Relaxed structures from a DFT study of these cases:
- Si on Ga's site with added H near the interface of Al2O3 on Al0.25Ga0.75N(0001)
- Si on Ga's site near the interface of Al2O3 on Al0.25Ga0.75N(0001)

They can include metastable forms and reference structures, such as a clean host or a free molecule. Learned potentials proposed many of the starting structures, and made any amorphous part.

A periodic cell (Al71Ga55H4N75O79Si, charge -1), relaxed in HSE06:
285
Lattice="11.4785 0 0 -0.4415 11.47 0 -0.3357 -0.4538 23.5157" pbc="T T T"
N 3.477 0.892 0.017
N 5.564 3.19 0.04
N 8.715 2.414 0.146
N 2.516 4.008 0.124
N 10.94 4.805 0.123
N 7.835 5.502 0.06
N 0.793 10.095 0.053
N 0.346 1.701 0.195
N 4.692 6.298 0.2
N 6.904 8.601 0.176
N 3.929 9.334 0.247
N 6.517 0.177 0.296
N 1.72 7.089 0.289
N 10.03 7.853 0.318
N 9.104 10.935 0.315
Al 5.159 1.468 0.733
Ga 2.171 2.188 0.733
Ga 7.338 3.73 0.695
Ga 10.463 3.017 0.764
Ga 4.306 4.473 0.775
Ga 1.209 5.264 0.822
Ga 9.558 6.012 0.814
Ga 6.523 6.765 0.77
Al 5.645 9.851 0.846
Ga 2.552 10.63 0.767
Ga 10.954 11.354 0.789
Al 8.263 0.734 0.862
Al 3.471 7.582 0.856
Ga 0.34 8.362 0.859
Ga 8.653 9.103 0.886
N 8.212 0.709 2.727
N 5.152 1.407 2.673
N 2.141 2.181 2.704
N 10.499 2.987 2.713
N 7.383 3.743 2.69
N 4.298 4.497 2.729
N 6.5 6.79 2.711
N 3.376 7.57 2.741
N 5.628 9.913 2.719
N 2.53 10.676 2.724
N 10.954 11.389 2.72
N 1.221 5.314 2.773
N 9.595 6.031 2.765
N 0.37 8.318 2.796
N 8.7 9.109 2.794
Al 6.488 0.192 3.34
Al 3.426 0.937 3.346
Ga 5.626 3.204 3.33
Ga 9.154 10.931 3.331
Ga 0.351 1.711 3.358
Ga 8.714 2.485 3.366
Ga 2.534 3.986 3.357
Ga 10.926 4.766 3.403
Ga 7.82 5.519 3.371
Ga 4.734 6.292 3.358
Al 1.657 7.06 3.396
Ga 10.039 7.829 3.39
Ga 6.908 8.584 3.353
Ga 3.852 9.379 3.363
Ga 0.787 10.122 3.411
N 6.509 0.185 5.234
N 9.19 10.918 5.232
N 3.388 0.897 5.263
N 0.306 1.745 5.311
N 8.768 2.492 5.314
N 5.64 3.225 5.286
N 2.532 3.985 5.306
N 7.814 5.566 5.328
N 4.769 6.317 5.312
N 1.626 7.054 5.299
N 9.981 7.886 5.338
N 6.912 8.545 5.256
N 3.82 9.397 5.304
N 10.903 4.74 5.366
N 0.799 10.118 5.361
Al 8.632 9.187 5.817
Ga 11.363 -0.068 5.947
Ga 5.17 1.431 5.905
Al 10.485 2.973 5.95
Ga 7.418 3.752 5.93
Ga 4.311 4.512 5.899
Al 6.514 6.826 5.896
Ga 3.408 7.598 5.923
Ga 5.643 9.873 5.946
Al 2.527 10.626 5.939
Ga 8.279 0.661 5.957
Ga 2.085 2.198 5.953
Ga 1.212 5.261 5.966
Ga 9.596 6.088 5.969
Ga 0.281 8.33 5.984
N 8.233 9.625 7.473
N 4.274 4.503 7.839
N 6.532 6.839 7.784
N 2.489 10.59 7.842
N -0.09 -0.051 7.906
N 8.238 0.848 7.895
N 5.14 1.465 7.855
N 2.05 2.223 7.93
N 10.503 2.92 7.86
N 7.45 3.784 7.884
N 1.27 5.209 7.939
N 9.703 6.106 7.949
N 3.411 7.617 7.876
N 5.46 9.908 7.879
N 0.243 8.23 7.974
Ga 5.644 3.25 8.435
Ga 4.769 6.312 8.407
Ga 6.948 8.682 8.397
Ga 6.5 0.195 8.474
Ga 3.383 0.906 8.504
Al 0.317 1.677 8.535
Al 8.745 2.518 8.473
Al 2.587 3.957 8.486
Ga 10.939 4.711 8.524
Ga 7.866 5.604 8.484
Ga 1.679 7.026 8.531
Al 3.796 9.381 8.483
Ga 9.124 10.914 8.452
Ga 0.73 10.069 8.554
Si 10.048 7.783 8.683
N 4.807 6.265 10.33
N 6.959 8.687 10.347
N 8.791 2.473 10.36
N 5.623 3.263 10.377
N 2.676 3.959 10.4
N 7.853 5.533 10.434
N 3.856 9.402 10.384
N 9.224 10.864 10.417
N 6.471 0.199 10.456
N 3.38 0.876 10.48
N 0.318 1.647 10.494
N 10.921 4.633 10.493
N 1.756 6.99 10.505
N 10.229 7.595 10.5
N 0.861 10.012 10.522
Ga 8.832 9.026 10.846
Ga 7.42 3.715 10.918
Ga 1.262 5.173 10.912
Ga 6.541 6.87 10.936
Ga 8.295 0.664 11.036
Ga 5.139 1.503 11.012
Al 10.477 2.888 11.049
Al 4.406 4.553 10.981
Ga 3.542 7.579 10.972
Al 5.618 9.897 10.963
Ga 2.095 2.208 11.055
Al 2.563 10.591 11.115
Ga -0.063 -0.216 11.169
Ga 9.594 5.922 11.222
Ga 0.432 8.213 11.198
H 8.343 0.719 12.579
O 1.169 4.97 12.747
O 6.628 7.334 12.71
O 9.133 8.913 12.736
O 5.361 9.885 12.714
O 4.751 2.018 12.843
O 7.346 3.367 12.758
O 4.748 4.752 12.753
O 3.903 7.464 12.781
O 10.422 2.954 12.882
O 2.614 10.792 12.918
O 1.889 2.406 12.987
O 9.005 6.075 13.033
O -0.22 10.723 12.99
O 0.298 7.879 13.104
Al 8.195 7.649 13.513
Al 5.702 3.378 13.62
Al 8.768 2.844 13.746
Al 0.533 3.526 13.666
Al 5.356 8.272 13.677
Al 4.013 6.026 13.803
Al 0.854 6.352 13.811
Al 4.199 10.703 13.81
Al 10.591 9.195 13.906
Al 3.343 2.154 13.977
Al 1.154 11.165 14.192
O 8.691 1.275 14.623
O -0.366 5.364 14.619
O 2.434 6.155 14.665
O 6.995 8.549 14.732
O 5.542 0.386 14.806
O 4.158 3.523 14.848
Al 9.328 5.698 14.811
O 5.133 6.765 14.911
O 4.274 9.287 14.858
O 3.091 0.709 15.014
O 0.438 0.813 15.049
O 9.591 7.602 14.984
O 6.69 2.901 15.089
O 9.029 3.941 15.061
O 0.776 9.679 15.144
O 9.486 10.191 15.075
Al 10.173 0.443 15.245
Al 7.044 1.074 15.422
O 0.854 3.35 15.404
O 7.531 5.835 15.569
Al 8.027 9.532 15.814
Al 6.53 7.237 15.999
Al 7.502 4.122 16.19
Al 4.507 0.744 16.344
Al -0.113 4.736 16.33
Al 2.368 6.338 16.43
O 7.282 10.995 16.388
Al 4.038 9.019 16.544
Al 0.554 1.923 16.55
Al 4.359 3.846 16.59
O 2.521 8.093 16.733
O 10.316 1.269 16.776
O 9.756 5.693 16.827
Al 1 9.115 16.775
O 0.757 6.122 16.887
Al 9.649 7.474 16.899
O 6.153 1.312 17.023
O 7.995 8.18 16.974
O 3.826 2.257 17.145
O 5.933 4.393 17.244
O 5.318 7.94 17.217
O 3.28 5.103 17.297
O 10.815 8.773 17.298
O 3.949 10.649 17.288
O -0.209 3.401 17.549
O 8.496 3.697 17.672
Al 7.171 0.266 17.911
Al 9.616 2.377 17.942
O 1.506 1.319 17.994
O 1.568 9.803 18.368
O 8.488 1.094 18.633
Al 9.079 5.243 18.555
Al 3.265 2.234 18.819
O 9.723 7.123 18.863
Al 5.062 7.581 18.938
Al 10.274 9.199 18.974
Al 1.516 -0.087 19.101
Al 5.884 4.544 19.06
O 5.898 10.698 19.076
O 2.096 3.587 19.213
Al 2.924 5.213 19.245
O 8.678 10.015 19.209
Al 4.076 10.565 19.204
O -0.638 10.916 19.184
Al 0.268 3.364 19.335
O 4.644 5.92 19.303
O 3.738 8.728 19.259
O 1.685 6.56 19.362
O 3.394 0.523 19.467
O 10.55 2.058 19.478
O 4.774 3.198 19.541
O 10.643 4.846 19.485
Al 1.941 8.363 19.526
Al 9.839 0.387 19.558
O 7.525 5.119 19.574
Al -0.187 6.571 19.689
Al 7.103 9.599 19.718
O 6.484 8.012 19.805
O 0.115 8.424 19.953
O 1.577 -0.346 21.015
O 6.704 2.017 21.221
O 0.534 3.532 21.218
O 3.036 5.033 21.172
O 3.971 10.529 21.186
O 9.271 0.53 21.28
O 2.039 8.588 21.34
O 3.388 2.201 21.428
Al 5.212 2.862 21.431
O 5.781 4.687 21.421
O 8.929 3.772 21.472
Al 7.58 5.048 21.517
O 10.801 6.286 21.452
O 7.224 9.674 21.487
Al 3.172 0.374 21.553
O 8.005 6.846 21.601
O 4.807 7.56 21.593
O 10.01 9.198 21.612
Al 0.466 9.518 21.625
Al 10.583 4.468 21.727
Al 8.32 2.047 21.771
Al 2.226 3.556 21.758
Al 6.609 7.993 21.753
Al 4.452 5.815 21.853
Al 3.656 8.923 21.902
Al 9.616 7.461 22.01
Al 8.734 10.397 22.016
H 0.006 1.241 22.691
H 6.199 -0.29 22.788
H 1.353 6.655 22.786

A periodic cell (Al71Ga55H4N75O79Si, net moment 1 μB), relaxed in HSE06:
285
Lattice="11.4785 0 0 -0.4415 11.47 0 -0.3357 -0.4538 23.5157" pbc="T T T"
N 3.489 0.886 0.014
N 5.572 3.18 0.042
N 2.525 4 0.12
N 10.947 4.795 0.117
N 7.837 5.496 0.07
N 0.798 10.094 0.064
N 0.352 1.682 0.207
N 8.719 2.399 0.158
N 4.707 6.292 0.209
N 6.915 8.594 0.189
N 6.531 0.164 0.324
N 1.731 7.082 0.283
N 10.036 7.846 0.329
N 3.942 9.33 0.257
N 9.111 10.924 0.331
Al 5.169 1.46 0.728
Ga 2.179 2.179 0.724
Ga 7.343 3.72 0.69
Ga 10.472 3.007 0.755
Ga 4.315 4.464 0.768
Ga 1.217 5.255 0.808
Ga 9.565 5.999 0.807
Ga 6.535 6.764 0.784
Ga 0.353 8.355 0.85
Ga 2.561 10.626 0.761
Ga 10.953 11.34 0.814
Al 8.279 0.719 0.886
Al 3.481 7.574 0.85
Ga 8.66 9.096 0.898
Al 5.66 9.836 0.865
N 5.164 1.393 2.675
N 2.147 2.168 2.701
N 10.509 2.972 2.711
N 7.391 3.728 2.693
N 4.309 4.49 2.728
N 6.517 6.8 2.746
N 3.39 7.561 2.739
N 2.543 10.668 2.725
N 8.236 0.681 2.766
N 1.23 5.304 2.765
N 9.603 6.012 2.764
N 0.388 8.309 2.794
N 8.716 9.092 2.817
N 5.655 9.889 2.753
N 10.941 11.369 2.762
Al 6.495 0.183 3.338
Al 3.436 0.931 3.337
Ga 5.631 3.194 3.32
Ga 2.543 3.975 3.342
Ga 3.862 9.367 3.348
Ga 0.359 1.7 3.355
Ga 8.729 2.475 3.354
Ga 10.94 4.749 3.383
Ga 7.826 5.503 3.361
Ga 4.744 6.282 3.352
Al 1.673 7.046 3.376
Ga 10.062 7.806 3.362
Ga 6.949 8.579 3.41
Ga 0.803 10.114 3.401
Ga 9.156 10.886 3.4
N 6.519 0.176 5.242
N 3.399 0.892 5.258
N 0.306 1.725 5.317
N 8.78 2.471 5.318
N 5.643 3.214 5.283
N 2.539 3.976 5.297
N 7.815 5.548 5.331
N 4.788 6.316 5.314
N 1.65 7.042 5.287
N 10.031 7.837 5.315
N 3.838 9.386 5.303
N 10.913 4.716 5.358
N 6.997 8.562 5.376
N 0.817 10.117 5.361
N 9.167 10.823 5.368
Ga 8.281 0.676 5.923
Ga 5.172 1.427 5.899
Ga 2.094 2.192 5.943
Al 10.497 2.961 5.946
Ga 7.414 3.73 5.916
Ga 4.315 4.504 5.888
Ga 1.221 5.25 5.946
Ga 9.604 6.045 5.916
Al 6.521 6.804 5.909
Ga 3.422 7.584 5.913
Ga 0.324 8.322 5.928
Al 8.747 9.066 5.929
Ga 5.63 9.869 5.912
Al 2.548 10.627 5.923
Ga 11.385 -0.076 5.96
N 4.268 4.494 7.832
N 6.521 6.805 7.799
N 2.551 10.588 7.828
N -0.057 -0.041 7.921
N 8.294 0.684 7.889
N 5.162 1.442 7.855
N 2.057 2.227 7.924
N 10.491 2.932 7.862
N 7.457 3.716 7.875
N 1.249 5.226 7.925
N 9.652 6.166 7.913
N 3.4 7.628 7.871
N 0.198 8.273 7.934
N 8.864 8.983 7.879
N 5.602 9.865 7.865
Ga 5.63 3.238 8.439
Ga 4.737 6.296 8.414
Ga 6.96 8.595 8.444
Ga 6.502 0.189 8.507
Ga 3.392 0.917 8.511
Al 0.331 1.705 8.545
Al 8.752 2.445 8.462
Al 2.573 3.965 8.481
Ga 10.917 4.738 8.511
Ga 7.833 5.542 8.473
Ga 1.659 7.04 8.514
Si 10.058 7.796 8.502
Al 3.857 9.375 8.471
Ga 0.79 10.102 8.544
Ga 9.216 10.886 8.509
N 8.777 2.468 10.344
N 4.764 6.279 10.334
N 10.057 7.769 10.284
N 5.605 3.27 10.376
N 2.656 3.977 10.392
N 7.809 5.541 10.414
N 6.937 8.698 10.369
N 3.856 9.414 10.365
N 9.219 10.885 10.445
N 6.463 0.206 10.467
N 3.367 0.887 10.481
N 0.302 1.687 10.495
N 10.872 4.707 10.475
N 1.689 7.025 10.478
N 0.847 10.042 10.5
Ga 7.404 3.713 10.916
Ga 1.24 5.192 10.893
Ga 5.122 1.513 11.028
Al 10.456 2.934 11.043
Al 4.384 4.56 10.989
Ga 6.495 6.864 10.962
Ga 3.494 7.599 10.972
Ga 8.738 9.115 10.968
Al 5.591 9.913 10.99
Ga 8.28 0.689 11.058
Ga 2.086 2.227 11.068
Ga 0.345 8.257 11.121
Al 2.556 10.6 11.113
Ga -0.056 -0.176 11.19
Ga 9.535 6.002 11.154
H 8.327 0.702 12.596
O 7.337 3.365 12.748
O 1.159 4.979 12.719
O 6.605 7.353 12.72
O 5.333 9.911 12.729
O 4.74 2.022 12.847
O 4.743 4.764 12.753
O 3.883 7.484 12.772
O 9.104 8.923 12.768
O 10.407 2.975 12.867
O 2.591 10.778 12.907
O 1.879 2.419 12.993
O 9.015 6.121 12.984
O 0.22 7.859 13.009
O -0.237 10.722 12.988
Al 8.166 7.65 13.546
Al 5.693 3.382 13.629
Al 8.758 2.85 13.748
Al 0.516 3.551 13.664
Al 5.326 8.299 13.694
Al 3.998 6.043 13.795
Al 0.837 6.367 13.772
Al 4.165 10.741 13.838
Al 10.585 9.187 13.934
Al 3.33 2.156 13.986
Al 1.145 11.144 14.187
O 8.699 1.281 14.62
O -0.364 5.361 14.592
O 2.411 6.174 14.64
O 6.979 8.567 14.741
O 5.557 0.401 14.817
O 4.157 3.523 14.847
Al 9.337 5.709 14.786
O 5.111 6.786 14.908
O 4.252 9.309 14.868
O 3.116 0.673 14.988
O 9.029 3.96 15.043
O 9.597 7.606 14.971
O 0.452 0.788 15.07
O 6.702 2.911 15.082
O 0.745 9.628 15.109
O 9.475 10.194 15.084
Al 10.175 0.444 15.254
Al 7.057 1.086 15.435
O 0.84 3.348 15.397
O 7.527 5.855 15.518
Al 8.017 9.543 15.831
Al 6.519 7.242 16
Al 7.508 4.143 16.178
Al -0.118 4.741 16.323
Al 4.528 0.75 16.357
Al 2.359 6.346 16.413
O 7.288 11.011 16.404
Al 0.553 1.928 16.558
Al 4.358 3.856 16.589
Al 4.034 9.027 16.557
O 2.518 8.098 16.723
O 10.314 1.285 16.774
O 9.748 5.693 16.808
Al 0.989 9.1 16.765
O 0.743 6.141 16.863
Al 9.647 7.471 16.906
O 6.164 1.331 17.035
O 7.991 8.172 16.967
O 3.825 2.26 17.135
O 5.937 4.416 17.228
O 5.317 7.946 17.218
O 3.272 5.111 17.282
O 10.802 8.781 17.293
O 3.96 10.658 17.298
O -0.203 3.412 17.55
O 8.498 3.705 17.661
Al 7.174 0.281 17.929
Al 9.617 2.386 17.949
O 1.512 1.326 17.996
O 1.561 9.801 18.353
O 8.494 1.105 18.646
Al 9.081 5.245 18.556
Al 3.268 2.235 18.815
O 9.725 7.112 18.852
Al 5.065 7.585 18.941
Al 10.28 9.214 18.971
Al 1.523 -0.086 19.096
Al 5.888 4.547 19.052
O 5.905 10.705 19.087
O 2.105 3.593 19.211
Al 2.925 5.221 19.243
O 8.682 10.017 19.215
Al 4.086 10.569 19.215
O -0.634 10.926 19.18
Al 0.276 3.367 19.335
O 4.647 5.921 19.296
O 3.738 8.731 19.255
O 1.681 6.563 19.354
O 3.397 0.523 19.467
O 10.557 2.065 19.479
O 4.785 3.196 19.528
O 10.642 4.844 19.491
Al 1.94 8.367 19.523
Al 9.847 0.395 19.568
O 7.528 5.118 19.573
Al -0.188 6.574 19.691
Al 7.108 9.605 19.73
O 6.486 8.017 19.811
O 0.113 8.428 19.95
O 1.582 -0.349 21.014
O 6.707 2.005 21.225
O 0.542 3.533 21.215
O 3.041 5.038 21.172
O 3.978 10.526 21.187
O 9.283 0.527 21.291
O 2.041 8.587 21.342
O 3.398 2.201 21.424
Al 5.218 2.856 21.42
O 5.785 4.681 21.421
Al 3.178 0.373 21.547
O 8.927 3.766 21.478
Al 7.582 5.044 21.515
O 10.803 6.286 21.454
O 7.232 9.672 21.5
O 8.008 6.842 21.607
O 4.813 7.557 21.599
O 10.018 9.196 21.625
Al 0.469 9.519 21.629
Al 10.585 4.464 21.716
Al 8.323 2.038 21.777
Al 2.234 3.555 21.75
Al 6.615 7.991 21.759
Al 4.461 5.811 21.857
Al 3.662 8.921 21.905
Al 9.619 7.458 22.017
Al 8.742 10.394 22.027
H 0.008 1.204 22.703
H 6.225 -0.309 22.816
H 1.367 6.649 22.78

A periodic cell (Al71Ga55H5N75O79Si), relaxed in r2SCAN:
286
Lattice="11.4785 0 0 -0.4415 11.47 0 -0.3357 -0.4538 23.5157" pbc="T T T"
N 3.488 0.889 0.016
N 5.575 3.181 0.044
N 2.525 4.002 0.123
N 10.945 4.798 0.111
N 7.839 5.497 0.066
N 0.796 10.096 0.06
N 0.35 1.688 0.202
N 8.719 2.403 0.155
N 4.708 6.292 0.205
N 6.914 8.595 0.185
N 6.532 0.168 0.318
N 1.732 7.082 0.276
N 10.036 7.847 0.325
N 3.942 9.332 0.254
N 9.109 10.926 0.329
Al 5.17 1.462 0.731
Ga 2.177 2.181 0.725
Ga 7.345 3.724 0.694
Ga 10.469 3.013 0.755
Ga 4.318 4.466 0.769
Ga 1.213 5.255 0.806
Ga 9.566 6.001 0.806
Ga 6.537 6.763 0.783
Al 3.483 7.576 0.844
Ga 0.352 8.356 0.845
Ga 2.56 10.627 0.759
Ga 10.951 11.343 0.808
Al 8.278 0.724 0.883
Ga 8.66 9.097 0.895
Al 5.659 9.84 0.859
N 5.165 1.397 2.677
N 2.147 2.17 2.7
N 10.507 2.981 2.711
N 7.394 3.734 2.697
N 4.309 4.491 2.729
N 6.519 6.797 2.74
N 3.394 7.562 2.73
N 5.651 9.898 2.746
N 2.544 10.672 2.721
N 8.233 0.688 2.762
N 1.229 5.303 2.76
N 9.605 6.017 2.758
N 0.391 8.309 2.785
N 8.713 9.096 2.81
N 10.94 11.376 2.753
Al 6.496 0.188 3.344
Al 3.436 0.933 3.34
Ga 5.635 3.197 3.325
Ga 2.541 3.977 3.343
Ga 3.86 9.368 3.348
Ga 0.358 1.707 3.354
Ga 8.729 2.479 3.362
Ga 10.938 4.758 3.393
Ga 7.835 5.509 3.372
Ga 4.747 6.284 3.351
Al 1.68 7.045 3.366
Ga 10.062 7.811 3.359
Ga 6.941 8.582 3.399
Ga 0.801 10.118 3.395
Ga 9.154 10.894 3.394
N 6.518 0.181 5.245
N 3.399 0.893 5.259
N 0.304 1.739 5.309
N 8.781 2.478 5.322
N 5.648 3.218 5.286
N 2.54 3.976 5.295
N 7.827 5.559 5.336
N 4.792 6.314 5.309
N 1.668 7.03 5.261
N 10.031 7.853 5.298
N 6.976 8.562 5.349
N 3.83 9.389 5.3
N 0.815 10.122 5.344
N 9.162 10.833 5.349
N 10.911 4.734 5.365
Ga 8.284 0.679 5.939
Ga 5.172 1.431 5.907
Ga 2.093 2.191 5.945
Ga 7.422 3.743 5.926
Ga 4.316 4.506 5.89
Ga 1.223 5.254 5.95
Al 6.523 6.807 5.909
Ga 3.426 7.582 5.91
Ga 0.339 8.31 5.904
Al 8.725 9.072 5.907
Ga 5.624 9.871 5.912
Al 2.537 10.628 5.936
Ga 11.38 -0.07 5.951
Al 10.498 2.977 5.955
Ga 9.615 6.083 5.966
N 4.271 4.491 7.831
N 6.518 6.799 7.795
N 8.762 8.992 7.805
N 2.534 10.587 7.835
N -0.06 -0.005 7.89
N 8.301 0.69 7.897
N 5.162 1.446 7.858
N 2.062 2.227 7.922
N 10.493 2.958 7.867
N 7.467 3.733 7.88
N 1.258 5.21 7.925
N 9.672 6.245 7.945
N 3.421 7.621 7.866
N 0.293 8.218 7.851
N 5.583 9.871 7.862
Ga 5.642 3.244 8.438
Ga 4.749 6.292 8.413
Ga 6.946 8.596 8.43
Ga 6.51 0.191 8.503
Ga 3.385 0.906 8.51
Al 0.327 1.715 8.535
Al 8.756 2.45 8.469
Al 2.577 3.959 8.48
Ga 10.9 4.79 8.513
Ga 7.874 5.577 8.475
Ga 1.679 7.025 8.495
Al 3.842 9.377 8.472
Ga 9.236 10.839 8.528
Si 10.117 8.019 8.584
Ga 0.726 10.067 8.557
H 10.473 9.45 9.173
N 4.762 6.278 10.332
N 8.773 2.47 10.353
N 5.602 3.27 10.374
N 2.654 3.975 10.391
N 7.804 5.533 10.418
N 10.047 7.701 10.381
N 6.943 8.693 10.365
N 3.86 9.41 10.37
N 6.451 0.204 10.465
N 3.366 0.888 10.483
N 0.301 1.679 10.489
N 10.878 4.689 10.48
N 1.687 7.025 10.472
N 0.872 10.042 10.532
N 9.179 10.912 10.488
Ga 7.401 3.715 10.916
Ga 1.236 5.194 10.89
Ga 5.118 1.515 11.026
Al 10.458 2.923 11.043
Al 4.381 4.56 10.984
Ga 6.499 6.861 10.956
Ga 3.49 7.596 10.972
Ga 8.749 9.111 10.991
Al 5.599 9.904 10.984
Ga 8.256 0.701 11.084
Ga 2.081 2.224 11.064
Ga 0.337 8.255 11.136
Al 2.565 10.599 11.122
Ga -0.064 -0.188 11.188
Ga 9.533 5.978 11.17
H 8.233 0.75 12.617
O 4.741 4.765 12.744
O 1.17 4.985 12.72
O 6.605 7.333 12.722
O 5.352 9.894 12.728
O 4.736 2.028 12.85
O 7.338 3.384 12.754
O 3.873 7.474 12.777
O 9.089 8.93 12.8
O 10.408 2.97 12.87
O 2.608 10.789 12.92
O 1.87 2.419 12.988
O 9.011 6.095 13.003
O 0.227 7.865 13.029
O -0.242 10.727 12.996
Al 5.693 3.393 13.624
Al 8.165 7.632 13.552
Al 8.76 2.843 13.745
Al 0.515 3.558 13.668
Al 5.329 8.278 13.693
Al 3.986 6.026 13.801
Al 0.836 6.369 13.778
Al 4.188 10.722 13.828
Al 10.582 9.189 13.944
Al 3.32 2.171 13.987
Al 1.148 11.159 14.191
O 8.692 1.278 14.633
O -0.36 5.345 14.595
O 2.403 6.174 14.653
O 6.974 8.551 14.748
O 5.544 0.397 14.816
O 4.142 3.553 14.839
Al 9.338 5.693 14.794
O 5.106 6.764 14.915
O 4.255 9.296 14.866
O 3.089 0.707 15.011
O 9.608 7.594 14.981
O 0.439 0.798 15.063
O 6.683 2.909 15.085
O 9.031 3.942 15.054
O 0.754 9.644 15.117
O 9.472 10.187 15.106
Al 10.168 0.441 15.262
Al 7.044 1.085 15.438
O 0.865 3.351 15.402
O 7.528 5.844 15.517
Al 8.003 9.539 15.842
Al 6.513 7.226 16.009
Al 7.5 4.133 16.18
Al -0.111 4.739 16.331
Al 4.506 0.758 16.354
Al 2.354 6.356 16.423
O 7.266 11.005 16.413
Al 0.557 1.925 16.554
Al 4.349 3.872 16.582
Al 4.034 9.03 16.557
O 2.517 8.105 16.734
O 10.313 1.273 16.788
O 9.748 5.688 16.815
Al 0.992 9.117 16.773
O 0.737 6.146 16.878
Al 9.654 7.471 16.904
O 6.149 1.339 17.039
O 7.99 8.162 16.977
O 3.818 2.277 17.131
O 5.931 4.427 17.226
O 5.314 7.944 17.22
O 3.267 5.122 17.29
O 10.807 8.783 17.295
O 3.95 10.663 17.296
O -0.207 3.408 17.55
O 8.487 3.701 17.667
Al 7.16 0.289 17.935
O 1.513 1.325 17.994
Al 9.61 2.383 17.952
O 1.568 9.811 18.363
Al 9.077 5.247 18.555
O 8.483 1.109 18.654
Al 3.269 2.239 18.811
O 9.725 7.119 18.859
Al 5.065 7.582 18.942
Al 5.888 4.547 19.049
Al 10.272 9.209 18.972
Al 1.518 -0.081 19.102
O 5.896 10.707 19.091
O 2.103 3.594 19.208
Al 2.922 5.224 19.243
O 8.676 10.02 19.205
Al 4.08 10.572 19.215
O -0.636 10.923 19.183
Al 0.276 3.364 19.335
O 4.646 5.919 19.304
O 3.74 8.731 19.261
O 1.683 6.565 19.358
O 3.399 0.53 19.471
O 10.555 2.063 19.483
O 4.788 3.191 19.529
O 10.64 4.843 19.495
Al 1.942 8.369 19.525
Al 9.842 0.392 19.565
O 7.525 5.125 19.572
Al -0.185 6.576 19.691
Al 7.103 9.603 19.723
O 6.492 8.009 19.806
O 0.115 8.431 19.951
O 1.578 -0.341 21.02
O 6.705 1.989 21.222
O 0.541 3.525 21.218
O 3.035 5.04 21.175
O 3.979 10.531 21.192
O 9.286 0.527 21.292
O 2.042 8.59 21.345
O 3.399 2.206 21.43
Al 5.22 2.852 21.417
O 5.786 4.677 21.422
O 8.925 3.765 21.47
Al 7.582 5.046 21.512
O 10.812 6.289 21.457
O 7.226 9.676 21.495
Al 3.178 0.379 21.55
O 8.011 6.842 21.604
O 4.814 7.557 21.596
O 10.012 9.197 21.619
Al 0.466 9.521 21.626
Al 10.585 4.464 21.71
Al 8.324 2.037 21.772
Al 2.232 3.556 21.757
Al 6.616 7.991 21.755
Al 4.46 5.811 21.853
Al 3.663 8.922 21.904
Al 9.621 7.459 22.014
Al 8.738 10.395 22.027
H 0.006 1.213 22.696
H 6.224 -0.302 22.807
H 1.362 6.645 22.77
